Simulation summary

GaAlAsSb (P-4m2), neutral As-on-Ga antisite, 32-atom cell
functional: HSE06
calculated E_LUMO − E_HOMO: 0.102 eV

RbAu2AsS4 (#23)
functional: GAM
bulk modulus K: 16 GPa

RuCo2Cu (#123), V_Co[0], 32-site supercell
functional: r²SCAN
density of states N(E) averaged over approximately EF ± 0.4 eV: 0.569 states/eV per atom
degree of spin polarisation around EF: -23.48 %
cell spin magnetic moment: 44.47 μ_B
highest spin magnetic moment among all atomic sites: 2.159 μ_B

TlCdBr3 (Pnma), (010) surface, 4.1 Å film
functional: N12
remark: doubtful: it includes the strain energy of another functional's geometry
E_surf: 0.0 J m-2

Hf2TaMoNb2 (#74)
functional: LAK
calculated band gap Eg: 0.0 eV

La2HfZrPt2 (#72)
functional: r²SCAN
formation energy: -0.9 eV per atom

BiSbSSe2 (#10)
functional: rVV10
average volume per atom: 28 A^3/atom

IrRhGe4 (#141), (100) slab, thickness t = 8.3 Å
functional: r2SCAN+SOC
E_surf: 1.1 J m-2

GeNO2 (#6), As_Ge (site 2 of 2), substituted fraction x = 1/8
functional: rev-vdW-DF2
cell spin magnetic moment: 1 μ_B
highest spin magnetic moment among all atomic sites: 0.209 μ_B

Mg5La2Sc (#139), (100) slab, thickness t = 12.5 Å
functional: PBEsol
remark: doubtful: the cell's symmetry or starting geometry may have kept it from a lower structure
workfunction: 3.5 eV

Ti2TaRu6Al3 (P-3m1)
functional: PET-OMat-S (machine-learned potential)
remark: without LO-TO splitting
top zone-centre optical mode: 311 cm-1

Rb4RhO5 (#79), F_O (site 1 of 2), substituted fraction x = 1/15
functional: r²SCAN
a-axis lattice constant: 8.291 Å
unit-cell parameter c: 5.686 Å
avg. dopant–NN distance: 2.203 Å
per-atom volume change ΔV/V0: -1.216 %